Simulation summary

hexagonal tantalum disulfide (0001)/hexagonal molybdenum diselenide (0001)
functional: r2SCAN+rVV10 with HSE06 band edges
remark: this method failed a lab check: a barrier's change between two metals on one substrate
n-SBH: 1.24 eV
p-SBH: 0.163 eV

hexagonal hafnium(0001)/rhombohedral La4Ti3O12(0001)
functional: r2SCAN+rVV10 with HSE06 band edges
remark: this method failed a lab check: a barrier's change between two metals on one substrate
n-SBH: 0.344 eV
p-SBH: 4.15 eV

tetragonal titanium aluminide (101)/orthorhombic disilicon dinitride oxide (010), fit 2
functional: r2SCAN+rVV10 with HSE06 band edges
remark: this method failed a lab check: a barrier's change between two metals on one substrate
n-SBH: 3.25 eV
p-SBH: 3.40 eV

SiGe(100) covered by nickel monosilicide
functional: r2SCAN with HSE06 band edges
n-SBH: 0.705 eV
p-SBH: 0.330 eV